PBEsol gives CsKGe2Sb2 [P3m1] a calculated direct band gap of 0.303 eV.
HSE06 gives Cd3Be2Se4Te [R3m] a calculated direct band gap of 0.923 eV.
r2SCAN gives rhombohedral In2B2Al3As7 [R3m, rhombohedral] (-3% biaxial strain in the (0001) plane, other dimensions held) a strain energy per atom of 22.66 meV/atom and an average of the two in-plane principal stresses (tension taken as positive) of -5.853 GPa.
r2SCAN gives Hg8SeTe7 [Pmm2] (+2.4% biaxial strain in the (001) plane, other dimensions held) a calculated energy gap of 0.00 eV.
AM05 predicts that tetragonal Co5Fe3Mn2 [P4/mmm, tetragonal] has a D(E) averaged from about 0.2 eV below to about 0.2 eV above EF of 1.411 states/eV per atom, a spin polarisation in the vicinity of the Fermi level of 16.73 % and a largest single-site spin moment (m_max) of 2.138 μ_B.
r2SCAN+D3(BJ) gives triclinic C6F8O4 [P-1, triclinic] (+3% uniaxial strain along [100]) a calculated direct band gap of 3.482 eV.
LDA gives monoclinic vanadium pentasulfide [P2_1/m, monoclinic] (+1% uniaxial strain along [010]) a calculated energy gap of 0.00 eV.
LDA gives rhombohedral Co4Ti3Mg [R-3m, rhombohedral] a magnetic moment of 0.13 μ_B/atom.